Simulation summary

| Formula | Space group | System | Method | Remark | Result |
|---|---|---|---|---|---|
| HfZrO4 (hafnium zirconium oxide) | Pc, No. 7 | Sr_Hf-La_Zr pair, polar orthorhombic polymorph, (001) planes occupied alternately by hafnium and zirconium, defect with net charge 0, electron spin 1/2 and symmetry close to C1 | PBEsol on HSE06 geometries | the defect's images may have set the spin's place | net spin on all the Hf atoms -0.01 electrons; net spin on all the La atoms 0.01 electrons; net spin on all the O atoms 1.02 electrons; net spin on all the Sr atoms 0.00 electrons; net spin on all the Zr atoms -0.02 electrons |
| o-HfO2 | Pca2_1, No. 29 | V_O-Zr_Hf pair, S = 1/2 center of charge +1 and roughly C1 symmetry, on the O site coordinated by 3 Hf at 2.10 Å on average | HSE06 | the electron may be partly the host's own | net spin on all the Hf atoms 0.35 electrons; net spin on all the O atoms 0.37 electrons; net spin on all the Zr atoms 0.28 electrons |